Computed values

At the MACE-MPA-0 (machine-learned potential) level, Hf4AlSiC2 (P-6m2) shows a volume of 16.1 Å³ per atom. At the DFT-r2SCAN level, ferroelectric lithium tantalate ((10-10) in-plane biaxial strain of +1.6%, no out-of-plane cell relaxation) shows a lowest optical phonon at the zone centre (negative if imaginary) of 141.0 cm⁻¹, a mean electronic relative permittivity of 4.568 and a long-wavelength refractive index (mean over directions) of 2.137. As measured, unstrained LiTaO3 (R3c) has an electronic permittivity of 4.497 (single crystal, in the basal plane, 300 K, polarized infrared reflectivity) and a refractive index of 2.1652 (single crystal, at 700 nm). At the DFT-r2SCAN level, CaNiAlSi2 (I-4m2) shows an energy of formation of -0.53 eV per atom. According to DFT-HSE06, TaNbC (Cm) has a calculated band gap of 0.00 eV. According to DFT-r2SCAN, HfRh2Co (P4/mmm) has a calculated band gap of 0.00 eV. At the SG4 level, SrN6 (Fddd) shows a volume of 14.9 Å³ per atom. According to DFT-PBEsol, Y2AgHgGa4Al2 (C222) has a longitudinal speed of sound in a polycrystal of 4.526 km/s, a transverse speed of sound in a polycrystal of 2.477 km/s and an elastic Debye temperature of 308.5 K. At the DFT-r2SCAN level, InGa2PAs2 (Cm) (remark: without LO-TO splitting) shows a top optical phonon of 352 cm⁻¹.